[r²SCAN+rVV10] Y8AuSb3Te4 (space group R-3m): mean Bader basin volume (Y) = 16.9 Å³, mean Bader basin volume (Au) = 38.9 Å³, mean Bader basin volume (Sb) = 41.4 Å³, mean Bader basin volume (Te) = 41.5 Å³
[r²SCAN] MgZr4Ru5 (space group P4/mmm): mean Bader basin volume (Mg) = 5.4 Å³, mean Bader basin volume (Zr) = 12.9 Å³, mean Bader basin volume (Ru) = 22.4 Å³
[r²SCAN] LiIn3F6 (space group Fm-3m): mean Bader basin volume (Li) = 3.2 Å³, mean Bader basin volume (In) = 19.7 Å³, mean Bader basin volume (F) = 14.1 Å³
[r²SCAN] HgCrIO6 (space group P312): mean Bader basin volume (Hg) = 18.1 Å³, mean Bader basin volume (Cr) = 7.7 Å³, mean Bader basin volume (I) = 8.8 Å³, mean Bader basin volume (O) = 13.1 Å³
[r²SCAN] GdPt3 (space group Pm-3m): mean Bader basin volume (Gd) = 13.8 Å³, mean Bader basin volume (Pt) = 18.7 Å³
[r²SCAN] ZrNbCu2Si4 (zirconium niobium copper silicide) (space group P4mm): mean Bader basin volume (Zr) = 13.5 Å³, mean Bader basin volume (Nb) = 14.1 Å³, mean Bader basin volume (Cu) = 12.0 Å³, mean Bader basin volume (Si) = 16.4 Å³
[r²SCAN+rVV10] CuTiSn2S5 (copper titanium tin sulfide) (space group Cmc21): mean Bader basin volume (Cu) = 12.6 Å³, mean Bader basin volume (Ti) = 9.1 Å³, mean Bader basin volume (Sn) = 20.4 Å³, mean Bader basin volume (S) = 23.9 Å³
[r²SCAN+rVV10] CsAuSe4 (space group Cmcm): mean Bader basin volume (Cs) = 38.5 Å³, mean Bader basin volume (Au) = 26.8 Å³, mean Bader basin volume (Se) = 31.7 Å³
[r²SCAN] GaCrS3 (space group Pnma): mean Bader basin volume (Ga) = 12.4 Å³, mean Bader basin volume (Cr) = 9.8 Å³, mean Bader basin volume (S) = 26.8 Å³
[r²SCAN] YFe4B (yttrium iron boride) (space group P6/mmm): mean Bader basin volume (Y) = 14.3 Å³, mean Bader basin volume (Fe) = 13.6 Å³, mean Bader basin volume (B) = 9.9 Å³
[r²SCAN+U+rVV10] BaCrCl4 (barium chromium chloride) (space group C2/m): mean Bader basin volume (Ba) = 26.3 Å³, mean Bader basin volume (Cr) = 15.2 Å³, mean Bader basin volume (Cl) = 31.5 Å³
[r²SCAN] intermetallic Sc3CoIr2Sn3 (space group P-62m): mean Bader basin volume (Sc) = 10.6 Å³, mean Bader basin volume (Co) = 15.7 Å³, mean Bader basin volume (Ir) = 25.6 Å³, mean Bader basin volume (Sn) = 21.3 Å³
[r²SCAN+U] Li4Co3Mn(PO4)4 (space group Pm): mean Bader basin volume (Li) = 3.1 Å³, mean Bader basin volume (Co) = 9.7 Å³, mean Bader basin volume (Mn) = 10.1 Å³, mean Bader basin volume (P) = 2.8 Å³, mean Bader basin volume (O) = 14.1 Å³
[r²SCAN] Ti4CoGe (space group P4/mcc): mean Bader basin volume (Ti) = 13.3 Å³, mean Bader basin volume (Co) = 19.1 Å³, mean Bader basin volume (Ge) = 21.5 Å³
[r²SCAN+rVV10] C16H15ClN2OS (space group P-1): mean Bader basin volume (C) = 10.0 Å³, mean Bader basin volume (H) = 6.3 Å³, mean Bader basin volume (O) = 18.3 Å³, mean Bader basin volume (N) = 13.5 Å³, mean Bader basin volume (S) = 29.2 Å³, mean Bader basin volume (Cl) = 30.1 Å³
[r²SCAN] Dy4RhIn (space group F-43m): mean Bader basin volume (Dy) = 22.5 Å³, mean Bader basin volume (Rh) = 31.7 Å³, mean Bader basin volume (In) = 34.3 Å³
[r²SCAN+rVV10] Tl3La2BiTe6 (thallium lanthanum bismuth telluride) (space group C2/m): mean Bader basin volume (Tl) = 32.6 Å³, mean Bader basin volume (La) = 23.9 Å³, mean Bader basin volume (Bi) = 27.1 Å³, mean Bader basin volume (Te) = 44.4 Å³
[r²SCAN] TmCo2Si2 (thulium cobalt silicide) (space group I4/mmm): mean Bader basin volume (Tm) = 14.1 Å³, mean Bader basin volume (Co) = 13.6 Å³, mean Bader basin volume (Si) = 14.5 Å³
[r²SCAN] intermetallic Ba3Ga4Sn7 (space group C2/m): mean Bader basin volume (Ba) = 27.8 Å³, mean Bader basin volume (Ga) = 23.7 Å³, mean Bader basin volume (Sn) = 31.4 Å³
[r²SCAN] intermetallic Sc3MgRu4 (space group R-3m): mean Bader basin volume (Sc) = 9.9 Å³, mean Bader basin volume (Mg) = 5.2 Å³, mean Bader basin volume (Ru) = 23.2 Å³
[r²SCAN] Ir2TiAl (space group I4/mmm): mean Bader basin volume (Ir) = 21.8 Å³, mean Bader basin volume (Ti) = 8.4 Å³, mean Bader basin volume (Al) = 5.0 Å³
[r²SCAN+rVV10] C26H32Cl2MnN4O2 (space group P-1): mean Bader basin volume (N) = 13.8 Å³, mean Bader basin volume (H) = 5.2 Å³, mean Bader basin volume (Mn) = 10.7 Å³, mean Bader basin volume (C) = 10.2 Å³, mean Bader basin volume (O) = 17.1 Å³, mean Bader basin volume (Cl) = 35.1 Å³
[r²SCAN+rVV10] K2LiLuBi2 (space group Ibam): mean Bader basin volume (K) = 25.4 Å³, mean Bader basin volume (Li) = 4.5 Å³, mean Bader basin volume (Lu) = 19.8 Å³, mean Bader basin volume (Bi) = 67.0 Å³
[r²SCAN] Cs2 Ge3 O9 Ti1 (space group P63/m): mean Bader basin volume (Cs) = 32.7 Å³, mean Bader basin volume (Ti) = 6.8 Å³, mean Bader basin volume (Ge) = 7.9 Å³, mean Bader basin volume (O) = 15.5 Å³
[r²SCAN] ordered MgRh2Sn0.5Ge0.5 (space group P4/mmm): mean Bader basin volume (Mg) = 4.9 Å³, mean Bader basin volume (Rh) = 19.3 Å³, mean Bader basin volume (Sn) = 16.3 Å³, mean Bader basin volume (Ge) = 14.1 Å³
[r²SCAN] MgBe2As2 (magnesium beryllium arsenide) (space group P-3m1): mean Bader basin volume (Mg) = 6.1 Å³, mean Bader basin volume (Be) = 2.6 Å³, mean Bader basin volume (As) = 34.1 Å³
[r²SCAN] Y2Ni2Si (yttrium nickel silicide) (space group C2/c): mean Bader basin volume (Y) = 15.6 Å³, mean Bader basin volume (Ni) = 18.1 Å³, mean Bader basin volume (Si) = 21.2 Å³
[r²SCAN+rVV10] LaYSe3 (lanthanum yttrium selenide) (space group Pmmn): mean Bader basin volume (La) = 22.3 Å³, mean Bader basin volume (Y) = 14.9 Å³, mean Bader basin volume (Se) = 32.3 Å³
[r²SCAN+rVV10] C4 Cl4 O2 S1 (space group C2/c): mean Bader basin volume (C) = 9.1 Å³, mean Bader basin volume (O) = 18.6 Å³, mean Bader basin volume (S) = 6.7 Å³, mean Bader basin volume (Cl) = 30.2 Å³
[r²SCAN] ordered Mg7In0.5Ga0.5 (space group P4/mmm): mean Bader basin volume (Mg) = 17.4 Å³, mean Bader basin volume (In) = 57.4 Å³, mean Bader basin volume (Ga) = 50.6 Å³
[r²SCAN] intermetallic La4AlSn8 (space group Pmm2): mean Bader basin volume (La) = 24.7 Å³, mean Bader basin volume (Al) = 13.5 Å³, mean Bader basin volume (Sn) = 33.1 Å³
[r²SCAN] Sc3Zn2In3 (space group P-62m): mean Bader basin volume (Sc) = 12.6 Å³, mean Bader basin volume (Zn) = 21.7 Å³, mean Bader basin volume (In) = 27.7 Å³